an isolated pair of neutral H and Sc atoms, lowest electronic state found | scalar-relativistic r2SCAN | energy of the next electron configuration found above the lowest at 0.05 Å separation 0.02 eV | energy of the next electron configuration found above the lowest at 0.07 Å separation 0.06 eV | energy of the next electron configuration found above the lowest at 0.1 Å separation 0.21 eV | energy of the next electron configuration found above the lowest at 0.125 Å separation 0.18 eV | energy of the next electron configuration found above the lowest at 0.15 Å separation 0.14 eV | energy of the next electron configuration found above the lowest at 0.2 Å separation 0.26 eV
Zr3Al (space group Pm-3m), Zr on Al's site paired with interstitial Al, lowest such form found | RPBE + dilute-defect thermodynamics (remark: not checked against measurements) | effective defect formation energy E$_f$,eff from the local Arrhenius slope of concentration at 300 °C, stoichiometric compound 3.95 eV | apparent defect formation energy at 300 °C, 0.2 at.% excess Al 4.14 eV | apparent defect formation energy at 300 °C, 0.2 at.% excess Zr 3.75 eV